DFT results

At the one-shot HSE06 on r²SCAN+rVV10 orbitals and geometries level, a free-standing (100) film of 8 cation layers cut from tetragonal (P42/nmc) ZrO2 (indexed on a 3.6 × 3.6 × 5.2 Å cell, with 3 HF taken up on each face per 37 Å² cell) (remark: not checked against measurements; it may have no barrier to the lower form; sensitive to the arrangement of H; only metastable; the k-mesh can miss a band edge) shows an ionisation energy I measured to the upper of the slab's two vacuum levels of 8.51 eV, an IP (surface with the lower vacuum level) of 8.18 eV, an electron affinity (EA) at the higher-vacuum-level face of 2.99 eV, an electron affinity (E$_{vac}$ − E$_C$), lower-E$_{vac}$ surface of 2.65 eV and a computed energy band gap (counting any surface states) of 5.52 eV.
According to r²SCAN+rVV10, a free-standing (101) film of 8 cation layers cut from monoclinic (P21/c) HfO2 (bare) (remark: the same calculation in HSE06 missed its lab check; the k-mesh can miss a band edge) has an ionisation potential from the bulk valence band maximum averaged over the two faces of 6.31 eV.
According to one-shot HSE06 on r²SCAN+rVV10 orbitals and geometries, a free-standing Hf$_{0.5}$Zr$_{0.5}$O$_2$ slab (parent phase: polar orthorhombic Pca21, orientation: (101), cation layers: 8) (P along c, Hf and Zr ordered on alternate planes, F substituted for 1 O per 37 Å² on each face, 2 F per O removed) (remark: not checked against measurements; it may have no barrier to the lower form; only metastable; the k-mesh can miss a band edge) has an IP of the P+ surface of 7.48 eV, an IE of the P⁻ face of 9.33 eV, a P+ surface electron affinity of 2.93 eV, an E$_{ea}$ (negatively polarised face) of 4.79 eV and a computed energy band gap (counting any surface states) of 4.54 eV.